First-principles data

Pt₄PdU (#216) by r2SCAN → density of states within about 0.2 eV of the Fermi energy 0.984 states/eV per atom
BaIn2O4 (I4/mmm) by PBEsol+D3(BJ) (remark: without LO-TO splitting) → highest optical phonon frequency at Γ 706 cm⁻¹
Pd₅Co (#155) by LDA → density of states within about 0.2 eV of the Fermi energy 1.398 states/eV per atom, spin polarization near E_F -61.91 %, maximum local spin moment 2.097 μ_B
Fe₃C₂ (#63) by SevenNet-0 (machine-learned potential) → volume 8.5 Å3/atom